Sn$_2$TiS$_3$Se$_3$ (space group No. 156) by r2SCAN+D3(BJ) -> calculated smallest direct gap 0.556 eV